First-principles data

Task: estimate the HSE result for HfZr2N in C2 (+1% uniaxial strain along [100]).
Answer: calculated band gap 0.00 eV

Q: What does HSE give for Zr$_{2}$ZnN in C2/m?
A: The calculated band gap is 0.00 eV.

Q: What does GGA-PBEsol give for InAlPSb in P3m1 (remark: doubtful: the gap is so narrow that the bands may be crossed or inverted)?
A: The calculated band gap is 0.07 eV.

Task: estimate the WC result for KHBr$_{2}$ in R-3m (using the KHCl$_{2}$ cell parameters).
Answer: calculated band gap 4.89 eV

Task: estimate the AM05 result for W2Al2S7O in Imm2.
Answer: calculated band gap 0.00 eV

Q: What does r²SCAN+SOC give for TiAuAl in Cmcm?
A: The calculated band gap is 0.00 eV.

Q: What does GGA-PBEsol give for Ba3In4O9 in R32?
A: The calculated band gap is 1.70 eV.

Task: estimate the B3LYP result for kesterite-type MgCu$_{2}$SnSe$_{4}$.
Answer: calculated band gap 1.27 eV